Within PBEsol, rhombohedral Pd2Co3 [R-3m, #166] (+0.8% isotropic strain within the (001) plane) is found to have a calculated band gap of 0.0 eV. Within r²SCANh, B3 ZnO (sheared by +1.8% between the [001] and [110] axes) is found to have a calculated band gap of 2.0 eV. Experimentally, unstrained ZnO (zinc blende, F-43m) has a band gap of 3.27 eV. orthorhombic NaLiB2F8 [Amm2, #38] (+1% isotropic strain within the (010) plane) was studied in PBEsol, where its calculated band gap equals 8.0 eV. orthorhombic BiOBr [Pnma, #62] (biaxially strained by +2.25% in the (001) plane, cell otherwise fixed) was studied in HSEsol, where its calculated band gap equals 3.6 eV. Experiment gives unstrained BiOBr (P4/nmm) a band gap of 2.87 eV. tetragonal TaVO5 [I4mm, #107] (at 4 gigapascals) was studied in vdW-DF-C09, where its calculated band gap equals 0.2 eV. tetragonal HgBr [I4/mmm, #139] (-0.8% [100] uniaxial strain) was studied in HSE06@PBE, where its calculated band gap equals 2.7 eV. Within AM05, trigonal Ti2NbN3 [P-3m1, #164] (with the lattice vectors of Zr2NbN3) is found to have a calculated band gap of 0.0 eV. trigonal SnZrS4 [P-3m1, #164] was studied in r²SCAN+D3(BJ), where its calculated band gap equals 1.3 eV.